Calculated properties

Task: estimate the HSE06 on r2SCAN geometries result for an O atom (neighbours Ga at 1.90 Å (which has 5 O), Ga at 2.00 Å (5 O), In at 2.16 Å (4 O); 3.54 Å from the defect) at an O vacancy holding one H (charge 0; as H on metal; the missing O was bonded to 2 In and 1 Ga; nearest metals In at 2.0 Å, Zn at 2.2 Å, Zn at 2.6 Å, Zn at 2.7 Å and Ga at 2.9 Å) in non-crystalline InGaZnO₄ formed by cooling at 270 kelvin per picosecond (remark: not checked against measurements; a learned potential made the glass; it may ionize in a larger cell).
Answer: ¹⁷O isotropic hyperfine coupling constant -66.5 MHz, principal ¹⁷O HFCC (smallest in magnitude) -55.4 MHz, ¹⁷O HFC tensor principal value of intermediate magnitude -55.8 MHz and largest-magnitude ¹⁷O A-tensor principal component -88.2 MHz

Task: estimate the r2SCAN + T-matrix and Boltzmann transport result for B on O's site in MgO (Fm-3m) (charge +3, B relaxed off the site, like an interstitial beside a vacancy, no free-carrier scattering, 1e20 defects/cm³) (remark: this method missed its lab check on dopants that give free carriers; the defect's scattering is probably a little low).
Answer: mean phonon scattering rate at 2 THz due solely to defect-induced IFC changes 8.8 ns⁻¹, mean phonon scattering rate at 3 THz due solely to defect-induced IFC changes 45 ns⁻¹, mean phonon scattering rate at 4 THz due solely to defect-induced IFC changes 150 ns⁻¹, mean phonon scattering rate at 6 THz due solely to defect-induced IFC changes 240 ns⁻¹, mean phonon scattering rate at 8 THz due solely to defect-induced IFC changes 230 ns⁻¹ and mean phonon scattering rate at 12 THz due solely to defect-induced IFC changes 270 ns⁻¹